Compound; Space group; Functional; Remark; Result
LiScGeO4; Pnma; r2SCAN; -; "optical dielectric constant 3.47; vibrational part of the static dielectric constant 9.63; real part of the refractive index 1.86; Δn 0.038; normal-incidence reflectivity from ε_∞ 0.091; α_e 8.54 Å³ per formula unit"
BaC2F6O6S2; C2/c, no. 15; HSE06; -; "optical dielectric constant 2.20; real part of the refractive index 1.48; Δn 0.028; normal-incidence reflectivity from ε_∞ 0.038; α_e 15.8 Å³ per formula unit"
SeTeZn2; Cm, no. 8; HSE06; -; "optical dielectric constant 6.76; real part of the refractive index 2.60; Δn 0.006; normal-incidence reflectivity from ε_∞ 0.197; α_e 15.8 Å³ per formula unit"
AlO6ScY2; P21/c, no. 14; r2SCAN; -; "optical dielectric constant 4.12; vibrational part of the static dielectric constant 15.3; real part of the refractive index 2.03; Δn 0.042; normal-incidence reflectivity from ε_∞ 0.116; α_e 13.6 Å³ per formula unit"
AgFSeSr; P4/nmm, no. 129; r2SCAN; -; "optical dielectric constant 5.10; vibrational part of the static dielectric constant 10.1; real part of the refractive index 2.26; Δn 0.262; normal-incidence reflectivity from ε_∞ 0.149; α_e 11.1 Å³ per formula unit"
P2Se6Sr2; P21/c, no. 14; r2SCAN and r2SCAN+rVV10; -; "optical dielectric constant 5.77; vibrational part of the static dielectric constant 3.47; real part of the refractive index 2.40; Δn 0.055; normal-incidence reflectivity from ε_∞ 0.170; α_e 39.1 Å³ per formula unit"
BaCoN3; C2/m, no. 12; HSE06; -; "optical dielectric constant 5.79; real part of the refractive index 2.41; Δn 1.249; normal-incidence reflectivity from ε_∞ 0.170; α_e 13.8 Å³ per formula unit"
Ba3O4Sr; Pm-3m, no. 221; r2SCAN; has imaginary modes; "optical dielectric constant 3.80; real part of the refractive index 1.95; Δn 0.000; normal-incidence reflectivity from ε_∞ 0.104; α_e 18.8 Å³ per formula unit; highest polar LO phonon frequency 423 1/cm"
F2Ga; C2/c, no. 15; HSE06; -; "optical dielectric constant 2.91; real part of the refractive index 1.71; Δn 0.060; normal-incidence reflectivity from ε_∞ 0.068; α_e 3.72 Å³ per formula unit"
MoO4Sc; Pbcn, no. 60; HSE06; -; "optical dielectric constant 6.04; real part of the refractive index 2.46; Δn 0.264; normal-incidence reflectivity from ε_∞ 0.178; α_e 10.4 Å³ per formula unit"
FeGeRuTi; F-43m, no. 216; r2SCAN; -; "optical dielectric constant 29.2; vibrational part of the static dielectric constant 25.8; real part of the refractive index 5.40; Δn 0.000; normal-incidence reflectivity from ε_∞ 0.473; α_e 11.1 Å³ per formula unit"
HgKS3Sb; C2/c, no. 15; r2SCAN and r2SCAN+rVV10; -; "optical dielectric constant 5.96; vibrational part of the static dielectric constant 8.02; real part of the refractive index 2.44; Δn 0.125; normal-incidence reflectivity from ε_∞ 0.175; α_e 23.6 Å³ per formula unit"